Computed values

| Formula | Case | Method | Remark | Barrier height measured from the adsorbed state [eV] | Relative energy of the transition state, with the separated reactants as zero [eV] | Reverse barrier from the adsorbed products [eV] | max_(i<j) (Ej − Ei) along the reaction path, including desorption [eV] |
|---|---|---|---|---|---|---|---|
| α-cristobalite SiO2(101) slab with a surface concentration of 4.9 Cl atoms per nm² | etch step (*O)3SiCl + H2O(g) → (*O)3Si(OH) + HCl(g) (H2O replacing Cl), periodic surface cell, 1.63 nm² in area | rev-vdW-DF2//r²SCAN+rVV10 | r2SCAN+rVV10 missed its lab check on barriers; a higher saddle may lie on the way | 0.80 | 0.60 | 1.00 | 0.80 |